{"compound": "indium titanate", "space_group": "Cmcm, orthorhombic", "system": "neutral titanium vacancy (V_Ti), 32-atom simulation cell", "method": "DD-r2SCANH", "calculated widest gap near the Fermi level [eV]": 3.071, "calculated gap between filled and empty levels [eV]": 3.071, "net spin moment of the cell [μB]": 2, "largest spin moment on one atom [μB]": 0.645}
{"compound": "Zn2WMoN4", "space_group": "P-6m2", "method": "DFT-HSE06", "calculated band gap [eV]": 0.93}
{"compound": "YSc₂S₃", "space_group": "P3̄m1, trigonal", "method": "DFT-HSE06", "density of states within about 0.2 eV of the Fermi level [states/eV per atom]": 0.426}
{"compound": "YCuOSe", "space_group": "P4/nmm, tetragonal", "system": "(100)-oriented surface, 9.6 Å thick film", "method": "r2SCAN+D3(BJ)-ATM", "electron affinity [eV]": 2.50}
{"compound": "Au2GaTe3", "space_group": "Cc", "system": "(010) surface, 6.6 Å film", "method": "TASK", "density of states within about 0.2 eV of the Fermi level [states/eV per atom]": 0.427}
{"compound": "Sc₄Co", "space_group": "I4/m, tetragonal", "system": "(101)-oriented surface, 11.9 Å thick film", "method": "DFT-PBEsol", "mean distance to the nearest neighbour [Å]": 2.521, "distance between the film's outermost nuclei [Å]": 11.15, "shortest distance between two atoms [Å]": 2.329}
{"compound": "Mg2CrFeAl2O8", "space_group": "Imm2", "method": "optPBE-vdW", "remark": "not the ground state", "volume [Å³ per atom]": 10.2}
{"compound": "ordered BaMo₀.₅W₀.₅O₃", "space_group": "Fm3̄m, cubic", "method": "LAK", "volume [Å³ per atom]": 14.0}
{"compound": "scheelite-type lutetium orthovanadate", "space_group": "I4₁/a, tetragonal", "system": "substitutional silver on the lutetium site (Ag_Lu), 1 out of 8", "method": "HISS", "calculated widest gap near the Fermi level [eV]": 2.420, "calculated gap between filled and empty levels [eV]": 2.285, "expt.": "undoped LuVO4 (I41/amd): band gap 3.8 eV (single crystal)"}
{"compound": "MoGeSi", "space_group": "P4/nmm", "system": "(100) surface, 3.4 Å film", "method": "PBEsol+DMFT", "largest lasting moment of a d shell in the paramagnet [μB]": 0.125, "largest instantaneous moment of a d shell [μB]": 1.797}
{"compound": "CuMoO4-III", "space_group": "P-1", "method": "DFT-HSE06", "remark": "not the ground state; doubtful: two programs disagree under PBEsol", "net moment [μB per atom]": 0.17}
{"compound": "ordered In₀.₂Al₀.₈Sb", "space_group": "I4̄m2, tetragonal", "system": "(100)-oriented surface, 6.6 Å thick film", "method": "DFT-HSE06", "calculated smallest direct gap [eV]": 0.996}
{"compound": "Au₅In₂", "space_group": "C2/c, monoclinic", "system": "(110)-oriented surface, 9.6 Å thick film", "method": "DFT-r2SCAN", "remark": "doubtful: it includes the strain energy of another functional's geometry", "surface energy [J/m²]": 0.63}
{"compound": "ordered Sn₀.₁₂₅Si₀.₈₇₅", "space_group": "P2₁/m, monoclinic", "method": "DFT-HSE06", "density of states within about 0.4 eV of the Fermi level [states/eV per atom]": 0.096}
{"compound": "RuPtP", "space_group": "F-43m", "system": "(110) surface, 15.7 Å film", "method": "r2SCAN+SOC", "remark": "doubtful", "density of states within about 0.2 eV of the Fermi level [states/eV per atom]": 0.472}
{"compound": "Ta2Mo3", "space_group": "R-3m", "system": "neutral Mo vacancy (next to 4 Mo and 4 Ta), 35-atom cell", "method": "WC", "density of states within about 0.4 eV of the Fermi level [states/eV per atom]": 0.635}